| Formula | Space group | Case | Theory | Remark | Result |
|---|---|---|---|---|---|
| NiSi2 | Fm-3m | - | RPBE | not checked against measurements; which defect holds an off-stoichiometry is unsure | unbound Schottky defect formation energy per f.u. 2.08 eV; formation energy of a well-separated antisite pair 1.86 eV; E$_{FP}$(Ni) for a non-interacting vacancy and interstitial 2.95 eV; E$_{FP}$(Si) for a non-interacting vacancy and interstitial 4.00 eV |
| Ta2Si | I4/mcm | - | r2SCAN meta-GGA | not checked against measurements | unbound Schottky defect formation energy per f.u. 8.20 eV; formation energy of a well-separated antisite pair 6.35 eV; E$_{FP}$(Ta) for a non-interacting vacancy and interstitial 10.92 eV; E$_{FP}$(Si) for a non-interacting vacancy and interstitial 8.05 eV |
| Al3Nb | I4/mmm | D022 structure | DFT (PBEsol) | not checked against measurements | unbound Schottky defect formation energy per f.u. 7.69 eV; formation energy of a well-separated antisite pair 4.39 eV; E$_{FP}$(Al) for a non-interacting vacancy and interstitial 5.76 eV; E$_{FP}$(Nb) for a non-interacting vacancy and interstitial 8.76 eV |
| Al$_3$V (vanadium trialuminide) | I4/mmm | tetragonal D0_22-ordered, space group I4/mmm (No. 139) | r2SCAN meta-GGA | not checked against measurements; uses lower magnetic states in which it wasn't relaxed | unbound Schottky defect formation energy per f.u. 7.24 eV; formation energy of a well-separated antisite pair 3.45 eV; E$_{FP}$(Al) for a non-interacting vacancy and interstitial 7.09 eV; E$_{FP}$(V) for a non-interacting vacancy and interstitial 6.65 eV |